First-principles data

Formula  Space group  System  Functional  Result
AgNiPt4(101) surface  P4/mmm  8.0 Å slab  HSE06 hybrid DFT  density of states within about 0.2 eV of the Fermi energy 0.387 states/eV per atom; spin polarisation near the Fermi level -11.36 %; largest on-site spin moment 1.472 μ_B
AlCoCu6  Pmmm  -  DFT (PBEsol)  density of states within about 0.4 eV of the Fermi energy 0.515 states/eV per atom; largest on-site spin moment 1.194 μ_B